Simulation summary

Calculations on actinium germanide (AcGe₂) (I4₁/amd) with r2SCAN yield a bulk modulus of 66 GPa.